{"formula": "Y₅PtAu₄(101)", "sg": "P4/mmm", "case": "10.4 Å film", "xc": "DFT-PBEsol", "vacuum work function [eV]": 3.64}
{"formula": "Pt₃Au", "sg": "Pm3̄m", "case": "Cu on the Au site (Cu_Au), 1 in 8", "xc": "DFT (LDA)", "remark": "doubtful: it includes the strain energy of another functional's geometry", "energy of substitution [eV]": -0.59}